According to HSEsol, a neutral Ti vacancy defect (Vac(Ti)) in a sheet of SnTi2ZrSe8 (24-atom simulation cell) has an electron affinity χ of 5.40 eV. At the LDA level, a free-standing 2D crystal of Al2Mg2S2Se3 (space group P-3m1) (1-layer) shows an electron affinity χ of 3.29 eV. According to vdW-DF2, a (101) slab of Ga2Sr3O6 (space group I4/mmm) (7.6 Å thick) has an electron affinity χ of 3.58 eV. According to TM, the (010) surface of Ag2GeS3 (space group P21/c) (9.7 Å film) has an electron affinity χ of 4.20 eV. At the r²SCAN+rVV10 level, the (101) surface of BiNbO4 (space group I41/a) (9.6 Å film) shows an electron affinity χ of 2.79 eV. At the HSE06 level, a (100) slab of GaInPSb (space group Pmm2) (18.9 Å thick) shows an electron affinity χ of 3.93 eV. According to r2SCAN, a (001) slab of ZnNaCsS2 (space group C2/c) (8.2 Å thick) has an electron affinity χ of 1.94 eV. In the lab, SnS2 (P-3m1) shows an electron affinity of 4.16 eV (single crystal, 300 K, slight surface contamination, possible band bending, XPS and IPES). According to r²SCAN+D3(BJ), a free-standing 2D crystal of tin(IV) sulfide (space group R-3m) (1-layer) has an electron affinity χ of 5.14 eV. At the HISS level, a (100) slab of SnHgCs2Te4 (space group I-42m) (13.5 Å thick) shows an electron affinity χ of 3.77 eV. At the r²SCAN+rVV10 level, a (110) slab of scandium orthoniobate (space group C2/m) (11.1 Å thick) shows an electron affinity χ of 3.40 eV. At the r2SCAN level, a (001) slab of ZnSnO2 (space group P-1) (13.3 Å thick) shows an electron affinity χ of 3.63 eV. According to AM05, a (110) slab of chalcopyrite zinc tin nitride (space group I-42d) (8.4 Å thick) has an electron affinity χ of 4.62 eV. According to WC, a (110) slab of Al2SiS (space group I-42d) (3.9 Å thick) has an electron affinity χ of 3.78 eV. At the HISS level, the (001) surface of Pb3S2Se (space group Immm) (12.7 Å film) shows an electron affinity χ of 3.19 eV. At the PBEsol level, a (10-11) slab of calcium titanium oxide (space group R-3) (13.1 Å thick) shows an electron affinity χ of 1.54 eV. At the PBEsol+D3(BJ) level, a (100) slab of Ca2GeP2 (space group Cmc2_1) (7.6 Å thick) shows an electron affinity χ of 2.65 eV. According to LDA, a (11-20) slab of CsO3Cl (space group R3m) (6.3 Å thick) has an electron affinity χ of 1.27 eV. According to r2SCAN, a (10-10) slab of PbCa2Br6 (space group P-31m) (6.3 Å thick) has an electron affinity χ of 2.46 eV. At the r²SCAN+rVV10 level, a (100) slab of magnesium metatitanate (space group P-1) (20.1 Å thick) shows an electron affinity χ of 1.87 eV. According to HSE06, a (010) slab of scrutinyite (lead(IV) oxide) (14.8 Å thick) has an electron affinity χ of 7.38 eV. At the HSE06 level, a (001) slab of SbP5 (space group P2_1/m) (5.4 Å thick) shows an electron affinity χ of 4.20 eV. At the r²SCAN+D3(BJ)-ATM level, the (11-20) surface of LaAuO (space group R-3m) (4.1 Å film) shows an electron affinity χ of 2.51 eV. According to HSE06, a (010) slab of Ga3In2As3Sb2 (space group Cm) (8.5 Å thick) has an electron affinity χ of 3.62 eV. According to r²SCAN+D3(BJ), a sheet of InAlSe3 (space group R3m) (1 layer) (remark: doubtful) has an electron affinity χ of 4.97 eV. According to HSE06, a (11-20) slab of TlO3Cl (space group R3m) (6.0 Å thick) has an electron affinity χ of 1.59 eV. According to HSE06, a (010) slab of AuSrSbSe3 (space group P2_1/m) (6.0 Å thick) has an electron affinity χ of 3.73 eV. At the TM level, the (11-20) surface of Ga5N2As2Sb (space group R3m) (5.6 Å film) shows an electron affinity χ of 4.40 eV. At the r2SCAN level, a (100) slab of NiMoSrP2 (space group I-4m2) (3.9 Å thick) shows an electron affinity χ of 3.69 eV. According to r2SCAN, a (001) slab of Pb2RuNaO6 (space group P2_1/c) (4.0 Å thick) has an electron affinity χ of 4.71 eV. At the HISS level, a (11-20) slab of InHgPSe (space group R3m) (10.5 Å thick) shows an electron affinity χ of 4.26 eV. At the LDA level, a (100) slab of GaInSSe (space group Pmn2_1) (3.9 Å thick) shows an electron affinity χ of 4.75 eV. According to PBEsol, a (100) slab of lanthanum diselenide (space group Immm) (4.3 Å thick) has an electron affinity χ of 3.47 eV.